DFT results

Calculations on TlBi$_7$V$_8$O$_{32}$ in P1, #1 (no spin) with DFT (r2SCAN) yield a crystallographic density D$_x$ of 6.77 g/cm3 and an E$_{coh}$ per atom of 5.11 eV atom⁻¹.
With DFT (r2SCAN), we obtain for ThHfN$_2$Te in I$\bar{4}$m2, #119 a crystallographic density D$_x$ of 9.11 g/cm3, a ΔE vs. competing phases of 40 meV/atom and an E$_{coh}$ per atom of 6.67 eV atom⁻¹.
Calculations on KBiO$_3$ in R$\bar{3}$c, #167 with DFT (r2SCAN) yield a crystallographic density D$_x$ of 5.75 g/cm3, a ΔE vs. competing phases of -54 meV/atom and an E$_{coh}$ per atom of 3.62 eV atom⁻¹.
Calculations on Al$_{23}$Ge$_6$MoO$_{48}$ in Pm, #6 with DFT (r2SCAN) yield a crystallographic density D$_x$ of 4.08 g/cm3, a ΔE vs. competing phases of 35 meV/atom and an E$_{coh}$ per atom of 6.07 eV atom⁻¹.
Calculations on Ta$_5$Zn in P4/mmm, #123 with DFT (r2SCAN) yield a crystallographic density D$_x$ of 15.52 g/cm3, a ΔE vs. competing phases of 54 meV/atom, an E$_{coh}$ per atom of 6.88 eV atom⁻¹ and a density of states at the Fermi energy of 0.88 per eV per atom.
Calculations on tetragonal Ga<sub>2</sub>MoZn in I4/mmm with DFT (r2SCAN) yield a crystallographic density D$_x$ of 8.57 g/cm3, a ΔE vs. competing phases of 2 meV/atom, an E$_{coh}$ per atom of 3.35 eV atom⁻¹ and a density of states at the Fermi energy of 0.09 per eV per atom.
With r2SCAN+U, we obtain for Ag$_2$MoO$_5$ in P$\bar{1}$, #2 a crystallographic density D$_x$ of 5.73 g/cm3.
Calculations on NaN$_4$ in I4$_1$/amd, #141 with r2SCAN+rVV10 yield a crystallographic density D$_x$ of 1.87 g/cm3, a ΔE vs. competing phases of 33 meV/atom, an E$_{coh}$ per atom of 4.18 eV atom⁻¹ and a density of states at the Fermi energy of 0.40 per eV per atom.